First-principles data

Task: estimate the r2SCAN+rVV10 result for C10HgMn2O10 in P-1 (under 3 GPa pressure).
Answer: computed smallest direct gap 3.215 eV

Q: What does DFT (r2SCAN) give for Zn4S2SeTe in Fmm2?
A: The mean atomic volume is 22 A^3/atom.